Simulation summary

compound & space group & case & method & minimum O-Si bond distance at the defect in the 72-site cell with one k-point [Å] \\
\hline
quartz (SiO2) & P3_221, #154 & O self-interstitial, q = -2, point group C1 & PBEsol at r2SCAN's lattice & 1.670 \\